Computed values

Formula & Case & Theory & Remark & ¹¹⁵In nuclear quadrupole coupling constant (C_Q) [MHz] & Quadrupole asymmetry parameter η \\
\hline
non-crystalline In-Zn oxide of metal composition In:Zn = 2:1 & In atom (with a share of the trapped electrons; neighbours O at 2.14, 2.16 and 2.16 Å; H at 2.01 Å; nearest metal Zn at 2.76 Å; 1.71 Å from the defect) at an O vacancy holding one H (charge -1; as H on metal; the missing O was bonded to 4 In; nearest metals In at 1.7 Å, In at 2.4 Å, In at 2.5 Å, In at 2.5 Å and Zn at 2.8 Å) & r2SCAN & such values missed their lab check, which had only other elements; a learned potential made the glass; it may ionize in a larger cell; metals trap two of the electrons, and in HSE06 such forms are almost never as stable as charge +1; includes a lasting rearrangement of the glass; the sign means little, as η is near 1 & -189 & 0.98 \\
amorphous multicomponent oxide with In, Ga and Zn cations in a mole ratio of 2:1:3 & In atom (bonded to 4 O; 3.90 Å from the defect) at an O vacancy (charge 0; the missing O was bonded to 3 In; nearest metals In at 1.9 Å, In at 2.0 Å, In at 2.6 Å, Ga at 2.7 Å and Ga at 3.2 Å) & r2SCAN & such values missed their lab check, which had only other elements; a learned potential made the glass & -118 & 0.65 \\
amorphous multicomponent oxide with In, Ga and Zn cations in a mole ratio of 10:1:1 & In atom (bonded to 5 O; 2.45 Å from the defect) at an O vacancy (charge +2; the missing O was bonded to 4 In; nearest metals In at 2.1 Å, In at 2.2 Å, In at 2.5 Å, In at 2.7 Å and In at 3.0 Å) & r2SCAN & such values missed their lab check, which had only other elements; a learned potential made the glass; includes a lasting rearrangement of the glass & 263 & 0.30 \\
non-crystalline In-Ga oxide of metal composition In:Ga = 2:1 & In atom (bonded to 5 O; 3.04 Å from the defect) at interstitial H (charge -1; as H on metal; nearest metals In at 1.7 Å, Ga at 2.6 Å, In at 2.8 Å, In at 3.0 Å and In at 3.4 Å) & r2SCAN & such values missed their lab check, which had only other elements; a learned potential made the glass; usually not the lowest form at this charge; includes a lasting rearrangement of the glass & -223 & 0.68 \\